Calculated properties

amorphous HfO2 between TiN(001) electrodes with 5.2 more O per nm², Hf atom (bonded to 6 O at 1.99 to 2.24 Å and 1 Cl at 2.90 Å; bonded to the added Cl; 3.0 Å into the amorphous HfO2 from the electrode's outer plane) at Cl on N's site (in the electrode's outer plane) in a stack by PBEsol ΔSCF on r²SCAN geometries (remark: atoms' shifts narrowly missed their lab check; one small model of the interface; the stack has a lower, rebuilt form; includes a wider rearrangement of the stack; atoms move off their sites; the shift's zero is unsure by a few tenths of an eV; the frozen core made Hf's shifts 21% too large in test molecules) -> shift in the hafnium 4f core-electron binding energy from its mean between 3 and 5.5 Å from the metal in defect-free amorphous HfO2 0.30 eV, initial-state contribution to the Hf 4f core-level shift relative to the average line 3 to 5.5 Å from the metal in defect-free amorphous HfO2 0.47 eV, core-hole screening contribution to the Hf 4f binding energy shift, referenced to the average over sites 3–5.5 Å from the metal in defect-free a-HfO2 -0.17 eV
amorphous SiO2 with an amorphous HfO2 overlayer, Hf atom (bonded to 7 O at 2.03 to 2.33 Å; 0.2 Å into the amorphous HfO2 from the interface) in a stack by r²SCAN ΔSCF on HSE06 geometries (remark: atoms' shifts narrowly missed their lab check; one small model of the interface; the frozen core made Hf's shifts 21% too large in test molecules) -> Hf 4f core-level shift with respect to the mean binding energy in the a-HfO2 interior 0.71 eV
ordered Hf0.5Zr0.5O2 (Pc), nitrogen at the oxygen position (N_O), polar orthorhombic phase, Hf and Zr in alternate (001) planes, charge -1, on the O site with 2 Hf at 2.12 to 2.24 Å and 2 Zr at 2.15 to 2.26 Å, atom: Hf with 6 O at 2.05 to 2.25 Å and 1 N at 2.09 Å, 2.1 Å from the defect by PBEsol ΔSCF on r²SCAN geometries (remark: such values missed their lab check, which had only other elements; the frozen core may make Hf's shifts 10 to 20% too large) -> ΔEB(Hf 4f) relative to the perfect crystal -0.51 eV
m-HfO2, native hafnium interstitial (Hf_i), charge 0, atom: Hf with 6 O at 2.11 to 2.73 Å and 3 Hf at 2.58 to 2.85 Å, part of the defect by HSE06 ΔSCF on r²SCAN geometries (remark: such values missed their lab check, which had only other elements; the frozen core may make Hf's shifts 10 to 20% too large) -> ΔEB(Hf 4f) relative to the perfect crystal -3.47 eV
amorphous HfO2 on amorphous Al2O3, Hf atom (bonded to 6 O at 1.93 to 2.79 Å; 2.5 Å from the defect's centre; 1.1 Å into the amorphous HfO2 from the interface) at an O vacancy (charge +2; 1.0 Å into the amorphous Al2O3 from the interface) in a stack by PBEsol ΔSCF on HSE06 geometries (remark: atoms' shifts narrowly missed their lab check; one small model of the interface; includes a wider rearrangement of the stack; the frozen core made Hf's shifts 21% too large in test molecules) -> Hf 4f binding energy shift with respect to the same atom without the defect 0.35 eV, initial-state contribution to the Hf 4f core-level shift relative to the same atom without the defect 0.37 eV, screening part of the defect-induced Hf 4f core-level shift (same atom, with vs. without the defect) -0.02 eV